Calculated properties

La3Rh2Zn2Si4 (Immm) | r²SCAN | permittivity at 633 nm (ε1) 5.5 | permittivity at 633 nm (ε2) 19
Ti2MnFe intermetallic (No. 225) | r²SCAN | permittivity at 633 nm (ε1) 2.0 | permittivity at 633 nm (ε2) 16
SrNi2Si (Pmmn) | r²SCAN | permittivity at 633 nm (ε1) -1.8 | permittivity at 633 nm (ε2) 16
cerium cobalt boride CeCo4B (No. 191) | r²SCAN | permittivity at 633 nm (ε1) -2.7 | permittivity at 633 nm (ε2) 27
samarium rhodium silicide SmRh3Si2 (No. 191) | r²SCAN | permittivity at 633 nm (ε1) 0.55 | permittivity at 633 nm (ε2) 16
La2Mg4NiCu intermetallic (No. 38) | r²SCAN | permittivity at 633 nm (ε1) -9.3 | permittivity at 633 nm (ε2) 25
Mg2Rh4AlSn intermetallic (No. 123) | r²SCAN | permittivity at 633 nm (ε1) -0.72 | permittivity at 633 nm (ε2) 19
Pt9SnSb2 (P2/m) | r²SCAN | permittivity at 633 nm (ε1) 19 | permittivity at 633 nm (ε2) 35
BaRhBN (P4/nmm) | r²SCAN | permittivity at 633 nm (ε1) 4.0 | permittivity at 633 nm (ε2) 7.5
Ca4LaSe5 (I4/mmm) | r²SCAN+rVV10 | permittivity at 633 nm (ε1) 3.7 | permittivity at 633 nm (ε2) 1.0
Nb5Si2Sb (I4/mcm) | r²SCAN | permittivity at 633 nm (ε1) 1.3 | permittivity at 633 nm (ε2) 18
SrAg3Cd2 intermetallic (No. 191) | r²SCAN | permittivity at 633 nm (ε1) -14 | permittivity at 633 nm (ε2) 6.8
Y3PN5 (I4/mcm) | r²SCAN | permittivity at 633 nm (ε1) 3.5 | permittivity at 633 nm (ε2) 0.95
Ca2Ru2Zn intermetallic (No. 71) | r²SCAN | permittivity at 633 nm (ε1) 2.8 | permittivity at 633 nm (ε2) 19
Ca2Au15In2 intermetallic (No. 166) | r²SCAN | permittivity at 633 nm (ε1) -10 | permittivity at 633 nm (ε2) 12
Sc2CuZn2 (C2/m) | r²SCAN | permittivity at 633 nm (ε1) -7.3 | permittivity at 633 nm (ε2) 12
calcium indium germanide Ca5In4Ge (No. 123) | r²SCAN | permittivity at 633 nm (ε1) -11 | permittivity at 633 nm (ε2) 10
YAg7Ga5 intermetallic (No. 44) | r²SCAN | permittivity at 633 nm (ε1) -18 | permittivity at 633 nm (ε2) 24
Zr3Rh2 intermetallic (No. 123) | r²SCAN | permittivity at 633 nm (ε1) -7.4 | permittivity at 633 nm (ε2) 16
yttrium copper phosphide YCu3P2 (No. 12) | r²SCAN | permittivity at 633 nm (ε1) 7.8 | permittivity at 633 nm (ε2) 18
CaPtBi intermetallic (No. 186) | r²SCAN | permittivity at 633 nm (ε1) 3.1 | permittivity at 633 nm (ε2) 8.5
SrMg3Zn intermetallic (No. 11) | r²SCAN | permittivity at 633 nm (ε1) -18 | permittivity at 633 nm (ε2) 16
strontium platinum antimonide SrPtSb (No. 194) | r²SCAN+rVV10 | permittivity at 633 nm (ε1) -4.9 | permittivity at 633 nm (ε2) 7.2
Y4SbAs2Se (No. 10) | r²SCAN+rVV10 | permittivity at 633 nm (ε1) 8.5 | permittivity at 633 nm (ε2) 6.1